DFT results

compound; space group; functional; remark; result
ZnMn4S2Te3; R3m; PBEsol+DMFT; -; "largest screened d-shell local moment in the paramagnetic phase 4.832 μ_B; largest instantaneous d-shell magnetic moment 4.850 μ_B"
Co3PtN; Pm-3m; DFT-PBEsol; without LO-TO splitting; top zone-centre optical mode 571 cm-1
Cs2RbPF6; Fm-3m; DFT-PBEsol; -; cell volume per atom 19.9 Å^3/atom
TlAuI2; C2/m; DFT (LDA); doubtful: it includes the strain energy of another functional's geometry; formation energy per atom -0.42 eV per atom